Calculated properties

Within transition-state theory on rev-vdW-DF2//r2SCAN+rVV10 (no better than guessing on published processes), the initial uptake of HfCl4 after the inhibitor p-toluidine (100 Pa; a layer with a one-molecule gap in each cell wherever it stays) on bare W(110) versus amorphous Si3N4 with 4.3 NH2 and 4.3 NH per nm² (precursor at 10 Pa) (remark: this method missed its lab check on sticking probabilities; first steps on ideal surfaces, not a film's selectivity; one patch of a glass that a learned potential made; the slab has a lower form; this approach missed its lab check on selectivity; uptake on Si3N4 may be too high; uptake on W(110) may be too high) is found to have a decadic logarithm of the uptake rate ratio r(W(110))/r(Si₃N₄) at 150 °C of 0.0, a decadic logarithm of the uptake rate ratio r(W(110))/r(Si₃N₄) at 250 °C of 0.0 and a decadic logarithm of the uptake rate ratio r(W(110))/r(Si₃N₄) at 350 °C of 0.0. An ordered monolayer of the thiol C12H23F3S (R-SH → RS* + H*, R = 12,12,12-trifluorododecyl, H* on a surface anion) on bare (111) surface of Cu₂O (2.15 molecules per nm², 2 per cell) was studied in optB88-vdW on rev-vdW-DF2 geometries (remark: this kind of calculation missed its lab check; such changes were mostly too negative; a non-stoichiometric surface may be more stable; includes a rearrangement of the surface), where its work function change upon coating (vacuum level shift, no band bending) equals -0.43 eV. An O atom (bonded to 3 In and 1 Ga; 2.68 Å from the defect) at interstitial H (charge -1; as H on metal; nearest metals In at 2.0 Å, In at 2.0 Å, Zn at 2.4 Å, Zn at 2.9 Å and In at 3.1 Å) in low-density amorphous InGaZnO₄ (5.53 g/cm³) was studied in LAK on r2SCAN geometries (remark: such values missed their lab check; a learned potential made the glass; usually not the lowest form at this charge), where its oxygen-17 quadrupolar coupling C_Q equals -2.24 MHz. The Cu_Ga defect in GaP (charge -2, no free-carrier scattering, 1e20 defects/cm³, 300 K, relaxation-time approximation) was studied in HSE06 (partly with r2SCAN force constants) + T-matrix and Boltzmann transport (remark: the same calculation in r2SCAN missed its lab check on dopants that give free carriers; the defect's scattering is probably a little low; the change in the bonds probably reaches beyond the atoms calculated), where its phonon frequency at 50% cumulative lattice thermal conductivity equals 1.9 THz and its phonon mean free path ℓ at which the normalised accumulated κ is 50% equals 810 nm. Within LAK + Landauer transport, carbon at the asymmetric Σ75 (3 4̄ 0)/(2 1̄1 10) grain boundary with 52.2° misorientation in body-centered cubic molybdenum (lowest arrangement found, 2.69 solute atoms per nm²) (remark: the same calculation in r2SCAN missed its lab check on pure metals' clean boundaries) is found to have an excess specific resistance relative to the clean boundary of 0.084 fΩ m², an area-normalized resistance of 1.08 fΩ m², an average reflection probability R for electrons incident from the (3 4̄ 0) grain of 55.5 %, an average reflection probability R for electrons incident from the (2 1̄1 10) grain of 54.8 % and an area-normalised Landauer conductance, G/A of 0.5096 ×10¹⁵ S/m². Within harmonic transition-state theory on rev-vdW-DF2, the reaction Mo(NH)(OH)Cl2* → Mo(NH)Cl2* + OH* on Mo/N-terminated β-Mo2N(001) (remark: this method missed its lab check on barriers; the program warned about an electronic state) is found to have a log10 of the rate constant of the forward reaction in s⁻¹ at 200 °C of 1.0, a log10 of the rate constant of the forward reaction in s⁻¹ at 300 °C of 3.2, a log10 of the rate constant of the forward reaction in s⁻¹ at 400 °C of 4.7 and a log10 of the reverse rate constant in s⁻¹ at 300 °C, per site at unit coverages of 9.1. An In atom (bonded to 6 O at 2.17 to 2.38 Å) in a-InGaZnO (In:Ga:Zn = 2:1:3) (defect-free, quenched sample 2) was studied in HSE06 on r2SCAN geometries (remark: such values missed their lab check, which had only other elements; a learned potential made the glass), where its indium-115 quadrupolar coupling C_Q equals 138 MHz. An In atom (bonded to 5 O; 3.58 Å from the defect) at an O vacancy holding one H (charge -1; as H on metal; the missing O was bonded to 1 In and 2 Ga; nearest metals Ga at 1.9 Å, In at 2.5 Å, Ga at 2.7 Å, In at 3.0 Å and In at 3.6 Å) in a-InGaZnO (In:Ga:Zn = 1:2:1) was studied in r²SCAN (remark: not checked against measurements; a learned potential made the glass; metals trap two of the electrons, and in HSE06 such forms are almost never as stable as charge +1; includes a lasting rearrangement of the glass; without the cell's charged background, about 0.2 eV higher per unit of positive charge; with the core hole its sign may differ), where its initial-state ΔBE(In 1s) vs. the In mean in the defect-free film equals 0.54 eV and its In 1s binding energy shift in the initial-state approximation, relative to the same atom without the defect equals 0.25 eV.